DFT results

formula, symmetry, case, theory, remark, result, experiment
Cu₃Pt, P4/nmm, +2.4% (001) biaxial strain, WC, -, density of states within about 0.2 eV of the Fermi level 0.478 states/eV per atom, -
InCuAg₂, P3m1, -, LDA, -, mean Fermi velocity 10.62 10⁵ m/s, -
TiNb₄C₃, P6₃/mmc, -, PET-MAD-S 1.6 (machine-learned potential), -, volume 13.3 Å³/atom, -
Cd₃GeS₃Te, Amm2, -4.5% (001) biaxial strain, HSE06, -, "theoretical smallest direct gap 2.045 eV; hole mass (harmonic mean over directions) 0.527 m_e; energy relative to the unstrained cell 18.24 meV/atom; mean in-plane stress, positive in tension -2.470 GPa", -
Mo₃V₂, R3̄m, -, MACE-MPA-0 (machine-learned potential), -, volume 14.8 Å³/atom, -
Al₂Co₃Ta, P4/mmm, -, r2SCAN, -, elastic constant C33 363.6 GPa; elastic constant C44 141.1 GPa; Poisson's ratio (Hill average) 0.260; longitudinal speed of sound in a polycrystal 6.324 km/s; transverse speed of sound in a polycrystal 3.600 km/s; elastic Debye temperature 518.8 K, -
NaLaTi₂O₆ (sodium lanthanum titanate), P4/mmm, -, r2SCAN, -, lattice constant a 3.866 Å; lattice constant c 7.827 Å; density 5.019 g/cm³; mean distance to the nearest neighbour 2.084 Å, -
ZrLi₂Rb₂Te₄, C222, -, PET-MAD-S 1.6+D3(BJ) (machine-learned potential), -, volume 34.4 Å³/atom, -
RbCN, R3m, at the lattice parameters of KCN, PBEsol, -, theoretical band gap 4.37 eV, -
BiPd₂Cu₆Sb, P6̄m2, -, BLYP, doubtful, density of states within about 0.2 eV of the Fermi level 0.310 states/eV per atom, -
La₂MgGeO₆, R3̄, -1% (0001) biaxial strain, HSE06, -, lattice constant a 5.459 Å; lattice constant c 13.37 Å; density 6.796 g/cm³; mean distance to the nearest neighbour 2.004 Å; shortest distance from La to its first shell of neighbours 2.413 Å; longest distance from La to its first shell of neighbours 2.413 Å, -
monoclinic bismuth oxide, -, +3% (001) biaxial strain, HSE06, -, theoretical band gap 3.34 eV, "unstrained Bi2O3 (α, monoclinic, P21/c): band gap = 2.8 eV"